Calculated properties

GGA-PBEsol run on orthorhombic BaSiO3(001), 6.2 Å film finished: specific surface energy = 0.43 J m-2
N12 run on Cu4Al [I4/m], (100) surface, 8.6 Å film (remark: doubtful: it includes the strain energy of another functional's geometry) finished: specific surface energy = 1.78 J m-2
HSE run on ordered Ta0.2Nb0.8Mo(110) [P4/mmm], 9.0 Å film (remark: doubtful: it includes the strain energy of another functional's geometry) finished: specific surface energy = 2.87 J m-2
MS0 run on MgLa2N2(101) [I4/mmm], 10.8 Å film (remark: doubtful: it includes the strain energy of another functional's geometry) finished: specific surface energy = 1.00 J m-2
HSE12s+SOC run on LaCu2InO4(11-20) [P-3m1], 7.2 Å film (remark: doubtful: it includes the strain energy of another functional's geometry) finished: specific surface energy = 0.54 J m-2
PET-MAD-S 1.6 (machine-learned potential) run on Pb3Sn2S2Se3(11-20) [R3m], 6.3 Å film (remark: doubtful: the cells may differ in a second way, such as a distortion that only some of them made, so their differences needn't come from the stated change) finished: specific surface energy = 0.48 J m-2
PET-OMat-S (machine-learned potential) run on Y2SnC(11-20) [R-3m], 7.2 Å film finished: specific surface energy = 0.98 J m-2
GGA-PBEsol run on tetragonal scheelite BiVO4(101), 14.0 Å film finished: specific surface energy = 0.45 J m-2
MACE-MPA-0 (machine-learned potential) run on Cr2SbTe6(11-20) [P-31m], 7.0 Å film (remark: not the ground state) finished: specific surface energy = 0.37 J m-2
HSE run on NbCuAl [I4mm], (110) surface, 12.2 Å film (remark: doubtful: it includes the strain energy of another functional's geometry) finished: specific surface energy = 1.94 J m-2
r²SCAN run on SrRh2Ga2 [Fddd], (010) surface, 5.2 Å film finished: specific surface energy = 1.35 J m-2
HSE run on BaPbF6(11-20) [R-3], 3.7 Å film (remark: doubtful) finished: specific surface energy = 0.19 J m-2
r2SCAN+D3(BJ)+SOC run on Fr2NaAsBr6(110) [Fm-3m], 7.8 Å film (remark: doubtful: it includes the strain energy of another functional's geometry) finished: specific surface energy = 0.21 J m-2
DFT-LDA run on Cu2SiSe3 [Imm2], (010) surface, 11.5 Å film (remark: doubtful: it includes the strain energy of another functional's geometry) finished: specific surface energy = 0.39 J m-2
r²SCAN run on Ba6PdAg5(010) [Cmmm], 16.7 Å film finished: specific surface energy = 0.45 J m-2
GGA-PBEsol run on fergusonite GdNbO4(110), 14.4 Å film finished: specific surface energy = 1.08 J m-2
BEEF-vdW run on Co3Al2B2(100) [Cmmm], 7.3 Å film (remark: doubtful: it includes the strain energy of another functional's geometry) finished: specific surface energy = 2.77 J m-2
WC run on HfGeSe(100) [P4/nmm], 14.7 Å film (remark: doubtful: it includes the strain energy of another functional's geometry) finished: specific surface energy = 1.37 J m-2
GGA-PBEsol run on MnAu2Ag6(001) [C2/m], 12.1 Å film finished: specific surface energy = 1.12 J m-2
BEEF-vdW run on ordered CdS0.75Se0.25(010) [C2/m], 5.8 Å film (remark: doubtful: it includes the strain energy of another functional's geometry) finished: specific surface energy = 0.69 J m-2
HSE run on ordered Hf0.5Zr0.5Ga(100) [I-4m2], 9.6 Å film (remark: doubtful: it includes the strain energy of another functional's geometry) finished: specific surface energy = 2.18 J m-2
r²SCAN run on Hf5NbRu6(001) [Immm], 20.3 Å film finished: specific surface energy = 2.25 J m-2
r²SCAN run on WRh [P4/mmm], (101) surface, 11.2 Å film finished: specific surface energy = 2.78 J m-2
r2SCAN+SOC run on LaRhAsF [P4/nmm], (100) surface, 12.0 Å film finished: specific surface energy = 1.03 J m-2